First-principles data

With r2SCAN, we obtain for AlCu2Ti (No. 225) (biaxially strained by -0.8% in the (001) plane) (remark: without LO-TO splitting) a highest Γ-point phonon frequency of 304 cm⁻¹.
Calculations on HfPtNiCu (Pmmm) with SevenNet-0 (machine-learned potential) yield a frequency of the lowest Γ-point optical mode (negative values denote imaginary frequencies) of 74.98 cm⁻¹.
Calculations on Ag2CaSiTe4 (No. 121) with HSE06 yield an electron effective mass m* of 0.21 m0.
Calculations on TiAlO3 (R-3) (+1% biaxial strain in the (0001) plane) with MACE-MPA-0 (machine-learned potential) yield a frequency of the lowest Γ-point optical mode (negative values denote imaginary frequencies) of 164.1 cm⁻¹.
With r2SCAN+rVV10, we obtain for AuMoPtTa (No. 47) a volume per atom of 16.1 Å³ per atom.
With PET-OMAD-S (machine-learned potential), we obtain for LaPtAl3 (I4mm) a volume per atom of 19.9 Å³ per atom.
With r2SCAN+SOC, we obtain for InNi3 (No. 221) (uniaxially strained by -2.4% along [001]) a magnetic moment of 0.23 μB per atom.
Calculations on Ge3S4Se2Sn3 (No. 156) with PET-OMat-S (machine-learned potential) yield a frequency of the lowest Γ-point optical mode (negative values denote imaginary frequencies) of 27.69 cm⁻¹.
With MS0, we obtain for CuAu-ordered AlGaN2 (P-4m2) an E_mix (ref. AlN and GaN, both F-43m) of -1.960 meV atom⁻¹.
Calculations on CdSb4Sn2Zn (No. 82) with B3PW91 yield a volume per atom of 33.5 Å³ per atom.
Calculations on SrGaSn3 (I4mm) with r2SCAN yield an electronic density of states near the Fermi level (within about 0.2 eV) of 0.363 states/eV per atom, a Drude ħω_p (rms average over x, y and z) of 6.260 eV, a basal-plane Drude plasma energy ħω_p of 7.549 eV, a c-axis Drude plasma frequency of 1.893 eV, an orientationally averaged ρλ figure of merit of 14.83 10⁻¹⁶ Ω m² and an in-plane ρλ product of 10.45 10⁻¹⁶ Ω m².
Calculations on Au2CSc2 (No. 166) with PBEsol yield a bulk elastic modulus of 120 GPa.